{"formula": "Li2NaInCl6", "sg": "R3", "case": "-2.4% biaxial strain in the (10-10) plane, other dimensions held", "xc": "PET-OMat-S (machine-learned potential)", "strain energy [meV per atom]": 4.765, "average in-plane normal stress (+ tensile, − compressive) [GPa]": -1.486}
{"formula": "4H-ZnS", "case": "-0.5% uniaxial deformation along [0001]", "xc": "PBEsol", "strain energy [meV per atom]": 0.289, "uniaxial stress (+ tensile, − compressive) [GPa]": -0.620}